formula; system; method; remark; result
CH3C(CH)C(CH2)CH3_ads on ruthenium (10-11); -; RPBE//rev-vdW-DF2; the same calculation in rev-vdW-DF2 missed its lab check; ΔEf [CH4(g)/H2(g) reference] 5.76 eV
atomic H adsorbed on Ni-terminated δ-Ni2Si(100) (axes b < a < c); -; r2SCAN+rVV10//rev-vdW-DF2; the same calculation in rev-vdW-DF2 missed its lab check; formation energy w.r.t. H2 gas -0.34 eV
NH2 adsorbed on Cu(111); -; rev-vdW-DF2; this method missed its lab check; ΔEf [NH3(g)/H2(g) reference] 0.07 eV
cyclo[CCCH2CH2CH(O)CH]* on W(110); -; optB88-vdW//rev-vdW-DF2; the same calculation in rev-vdW-DF2 missed its lab check; reaction energy to form it from the gases H2O, CH4 and H2 3.41 eV
fluorine substituting for oxygen in amorphous indium gallium oxide with In:Ga = 1:5; in place of an O atom that had three Ga neighbors at 1.85, 1.85 and 1.89 Å, Fermi level at the bottom of the conduction band, with 1/2 F2 and 1/2 O2 as references; r2SCAN meta-GGA; "a learned potential made the glass; not checked against measurements; one site in one model"; energy of formation for charge state +1 -0.13 eV
Ti on Hf's site near the interface of amorphous HfO2 on amorphous SiO2; 0.4 Å into the amorphous HfO2 from interface 2, at a site bonded to 7 O, Fermi level at the VBM of amorphous HfO2, against hcp Ti and hcp Hf; r2SCAN meta-GGA; "one site in one model; not checked against measurements"; "formation energy for a defect charge of 0 1.68 eV; formation energy for a defect charge of -2 8.30 eV"
SiH2I adsorbate on the Co/Si-terminated CoSi(100) facet; -; rev-vdW-DF2; this method missed its lab check; reaction energy to form it from the gases SiH4, HI and H2 -2.73 eV
peroxide-type STH defect (q = +2) in a-InGaZnO (In/Ga/Zn = 2/1/1); in a few-Å radius around an O site at the VB edge (original nearest neighbors Ga 1.88 Å, Zn 1.88 Å, Zn 1.91 Å), EF at the CB edge, perfect film as reference; r2SCAN meta-GGA; "a learned potential made the glass; not checked against measurements, and a related check on crystals missed; one site in one model; the holes would rather be in the valence band"; energy of formation for charge state +2 2.87 eV
(O2)_i in low-density a-InGaZnO4 (ρ = 5.53 g cm⁻³); void-adjacent sites (mean), Fermi energy at the CB minimum, w.r.t. O2 gas; HSE06 (relaxed in HSE06); "a learned potential made the glass; not checked against measurements, and a related check on crystals missed; without dispersion"; "energy of formation for charge state 0 0.46 eV; energy of formation for charge state -1 0.00 eV; energy of formation for charge state -2 -0.28 eV"
F_i in a-In-Ga-O (In:Ga = 1:1); fluoride site in the -1 state, F–cation distances 1.97 Å (Ga) and 2.24 Å (In), EF at the CB edge, ref. ½F2; DD-PBE0; "a learned potential made the glass; not checked against measurements; one site in one model"; energy of formation for charge state -1 -3.58 eV
CH3C(C)NCHCHN adsorbate on the Al/Ni-terminated NiAl(110) facet; -; RPBE//rev-vdW-DF2; the same calculation in rev-vdW-DF2 missed its lab check; reaction energy to form it from the gases CH4, NH3 and H2 8.66 eV
O atom adsorbed on Ir(111) at a PF3 precoverage of 2.9 nm⁻²; periodic surface cell of 1.03 square nanometres; r2SCAN+rVV10//rev-vdW-DF2; the same calculation in rev-vdW-DF2 missed its lab check on clean surfaces; "ΔEf [H2O(g)/H2(g) reference] 0.51 eV; adsorption energy relative to that on the clean surface (positive = destabilized) 0.08 eV"